DFT results

hydroxylated monoclinic ZrO₂(1̄11) facet bearing 4.5 bridging OH groups per square nanometer, HfCl4 adsorbed on a full inhibitor layer of aniline (bound by aniline + OH* → C6H6N* + H2O; 2.3 per nm²), less one molecule per cell,, cell footprint 1.33 nm²
functional: r2SCAN+rVV10
d_min(Cl_molecule–Zr_surface): 2.72 angstrom
d_min(Hf_molecule–O_surface): 2.09 angstrom
height of the precursor's Hf relative to the undisturbed layer's topmost non-H atom: -1.5 angstrom
adsorbate net charge from Bader analysis: -0.17 e